Computed values

At the r2SCAN level, Ti₂Si₂AsTe (space group P4/nmm, No. 129) shows a magnetization M of 0.00 μB per atom.

At the r2SCAN+rVV10 level, NaYMgGe2Se6 (space group P312) shows a magnetization M of 0.00 μB per atom.

According to r2SCAN+rVV10, CsBa₃CN₅F₄ (space group P4̄2₁m, No. 113) has a magnetization M of 0.00 μB per atom.

At the r2SCAN+rVV10 level, PbCaGeO₄ (space group Pnma, No. 62) shows a magnetization M of 0.00 μB per atom.